Computed values

According to GGA-PBEsol, hafnium vanadium tungsten oxide (HfVW2O10) in Cm, monoclinic has a cell volume per atom of 13.2 Å³/atom.
At the PET-MAD-S 1.6 (machine-learned potential) level, lanthanum iridium germanide (LaIrGe) in P213, cubic shows a cell volume per atom of 23.0 Å³/atom.
At the r²SCAN level, RbO4Br in Pnma, orthorhombic shows a cell volume per atom of 18.1 Å³/atom.
According to r²SCAN, Mg2PbGe3Sn2Se8 in C2/m has a cell volume per atom of 24.1 Å³/atom.
At the r²SCAN level, tantalum molybdenum carbide (Ta4MoC4) in I4/m, tetragonal shows a cell volume per atom of 11.9 Å³/atom.
At the SevenNet-0 (machine-learned potential) level, ZrNiGe in P4/nmm shows a cell volume per atom of 15.9 Å³/atom.
According to r2SCAN+D3(BJ)-ATM, the Mg-Pt-Zn-In compound Mg4Pt4ZnIn3 in P-43m, cubic has a cell volume per atom of 20.2 Å³/atom.
According to PET-MAD-S 1.6 (machine-learned potential), SnPbPo2 in R-3m, rhombohedral has a cell volume per atom of 35.8 Å³/atom.
According to Stillinger-Weber (force field), Hg6Cd4Se4TeS5 in Pm, monoclinic has a cell volume per atom of 27.0 Å³/atom.
According to GGA-PBEsol, cadmium tin telluride (CdSn3Te4) in P4/mmm, tetragonal has a cell volume per atom of 30.0 Å³/atom.
At the r2SCAN+rVV10 level, the Co-Ni compound CoNi5 in Cmmm, orthorhombic shows a cell volume per atom of 10.4 Å³/atom.
According to PET-OMat-S (machine-learned potential), Ag2Te2S in C2/m has a cell volume per atom of 27.9 Å³/atom.
At the GGA-PBEsol level, Ca2MgWN4 in Pmn21 shows a cell volume per atom of 15.2 Å³/atom.
According to PET-MAD-S 1.6+D3(BJ) (machine-learned potential), AuBaSbTe3 in P21/m, monoclinic has a cell volume per atom of 33.0 Å³/atom.
At the MACE-MPA-0 (machine-learned potential) level, Ta7Nb in I4/mmm shows a cell volume per atom of 18.3 Å³/atom.
According to rev-vdW-DF2, BiSbSe2Te in R3m, rhombohedral has a cell volume per atom of 29.8 Å³/atom.
At the MACE-MPA-0 (machine-learned potential) level, lead tin selenide (Pb4SnSe5) in C2/m, monoclinic shows a cell volume per atom of 29.7 Å³/atom.
According to GGA-PBEsol, sodium lithium copper arsenide (NaLiCuAs) in Ama2, orthorhombic has a cell volume per atom of 18.3 Å³/atom.
At the PET-MAD-S 1.6+D3(BJ) (machine-learned potential) level, Cu2HgGeS2Se2 in Fmm2 shows a cell volume per atom of 21.1 Å³/atom.
According to GGA-PBEsol, La2RhAl4Ge2 in I4/mmm has a cell volume per atom of 20.4 Å³/atom.
At the PET-OMat-S (machine-learned potential) level, monoclinic TbHO2 shows a cell volume per atom of 11.5 Å³/atom.
According to r²SCAN, CaBi in P4/mmm has a cell volume per atom of 30.7 Å³/atom.
At the PET-OMat-S (machine-learned potential) level, Al2Ga3N3Sb2 in Cm, monoclinic shows a cell volume per atom of 18.0 Å³/atom.
According to PBEsol+SOC, the Nb-W compound NbW in Fd-3m, cubic has a cell volume per atom of 16.4 Å³/atom.